formula & symmetry & case & theory & directionally averaged tensile surface stress [N/m] \\
\hline
CsSnI3 & P4/mbm & (100) surface, ending in I over CsSnI & r2SCAN+rVV10 & 0.1 \\
Ca2LaRh & Cmcm, orthorhombic & (021) face, La-terminated, with Rh beneath & r²SCAN & 0.5 \\